Calculations on an In atom (bonded to 5 O at 2.05 to 2.23 Å) in reduced-density amorphous InGaZnO₄ (ρ = 5.24 g cm⁻³) (quenched sample no. 1, free of defects) with HSE06 on r2SCAN geometries (remark: such values missed their lab check, which had only other elements; a learned potential made the glass) yield a C_Q(¹¹⁵In) of 214 MHz.